First-principles data

Crystal, Functional, Remark, Thermodynamic energy threshold E_thr at 0 K [eV]
ionizing collision of an electron with a free SiBr3I molecule producing SiBr3 + I⁺ + 2e, r2SCAN-D4//ωB97X-D3(BJ), not checked against measurements, 13.20
gas-phase dissociative ionization e⁻ + MoMeCl5 → MoCl5⁺ + CH3 + 2 e⁻, B2GP-PLYP-D3(BJ)//ωB97X-D3(BJ), not checked against measurements, 9.49
gas-phase dissociative electron attachment e⁻ + HfCl3(OtBu) → HfCl2(OtBu)⁻ + Cl, PBE0-D3(BJ)//ωB97X-D3(BJ), not checked against measurements, 4.45
gas-phase dissociative electron attachment e⁻ + HfCp2Cl2 → HfCpCl2⁻ + Cp, B2GP-PLYP-D3(BJ)//ωB97X-D3(BJ), not checked against measurements; a ground state's spin is unsure, 3.40
gas-phase dissociative electron attachment e⁻ + BH2Et → BH2 + C2H5⁻, CCSD(T)//ωB97X-D3(BJ), not checked against measurements, 4.55
gas-phase dissociative electron attachment e⁻ + Ta(NtBu)H3 → Ta(NtBu)H2⁻ + H, CCSD(T)//ωB97X-D3(BJ), not checked against measurements; a ground state's spin is unsure, 2.59
the gas-phase dissociative ionization e⁻ + WCl4 → WCl3 + Cl⁺ + 2 e⁻, PBE0-D3(BJ)//ωB97X-D3(BJ), not checked against measurements, 16.82
gas-phase dissociative electron attachment e⁻ + ZrMe3 → ZrMe2 + CH3⁻, PBE0-D3(BJ)//ωB97X-D3(BJ), not checked against measurements; a ground state's spin is unsure, 3.17
gas-phase ion-pair formation e⁻ + MoCpCl(CO)2 → MoCp(CO)2⁺ + Cl⁻ + e⁻, ωB97M-V//ωB97X-D3(BJ), not checked against measurements; a ground state's spin is unsure, 7.15
gas-phase dissociative ionization e⁻ + InMe(CF3) → In(CF3)⁺ + CH3 + 2 e⁻, ωB97M-V//ωB97X-D3(BJ), not checked against measurements, 9.08
gas-phase ion-pair dissociation e⁻ + CHI2 → CHI⁺ + I⁻ + e⁻, ωB97M-V//ωB97X-D3(BJ), not checked against measurements, 8.11
the gas-phase dissociative ionization e⁻ + SnH2(CF3) → SnH2⁺ (as loosely held pieces) + CF3 + 2 e⁻, ωB97M-V//ωB97X-D3(BJ), not checked against measurements, 9.43
EI fragmentation ZrS + e⁻ → S⁺ + Zr + 2e⁻ in the gas phase, PBE0-D3(BJ)//ωB97X-D3(BJ), not checked against measurements; a ground state's spin is unsure; an atom's spin-orbit lowering may be too small, 16.17
the gas-phase dissociative electron attachment e⁻ + SiCl2(OSiH3) → SiCl(OSiH3)⁻ + Cl, CCSD(T)//ωB97X-D3(BJ), not checked against measurements, 2.05
gas-phase dissociative ionization e⁻ + WF6(PMe3) → WF5(PMe3) + F⁺ + 2 e⁻, B2GP-PLYP-D3(BJ)//ωB97X-D3(BJ), not checked against measurements, 21.33
the gas-phase ion-pair formation e⁻ + SiF3(NMe2) → SiF2(NMe2)⁺ + F⁻ + e⁻, B2GP-PLYP-D3(BJ)//ωB97X-D3(BJ), not checked against measurements, 10.61
ionizing collision of an electron with a free CFCl2Br molecule producing CCl2Br + F⁺ + 2e, PBE0-D3(BJ)//ωB97X-D3(BJ), -, 21.73
gas-phase dissociative electron attachment e⁻ + Si(iBu)F2 → Si(iBu)F⁻ + F, r2SCAN-D4//ωB97X-D3(BJ), not checked against measurements, 4.77
the gas-phase dissociative ionization e⁻ + B(O)Me → BO⁺ + CH3 + 2 e⁻, B2GP-PLYP-D3(BJ)//ωB97X-D3(BJ), not checked against measurements, 17.89
gas-phase ion-pair dissociation e⁻ + YCl2Br → YCl2⁺ + Br⁻ + e⁻, CCSD(T)//ωB97X-D3(BJ), not checked against measurements, 8.02
the gas-phase dissociative ionization e⁻ + NFBr2 → NFBr⁺ + Br + 2 e⁻, PBE0-D3(BJ)//ωB97X-D3(BJ), not checked against measurements, 11.54
ionizing collision of an electron with a free YI3 molecule producing YI2 + I⁺ + 2e, r2SCAN-D4//ωB97X-D3(BJ), "not checked against measurements; includes a large, rough spin-orbit shift", 14.31
ionizing electron–molecule collision e + Cu(CO) → CO + Cu⁺ + 2e in the gas phase, B2GP-PLYP-D3(BJ)//ωB97X-D3(BJ), not checked against measurements, 8.28
the gas-phase dissociative ionization e⁻ + FeCpMe(CO) → FeCp(CO)⁺ + CH3 + 2 e⁻, r2SCAN-D4//ωB97X-D3(BJ), not checked against measurements; a ground state's spin is unsure, 9.28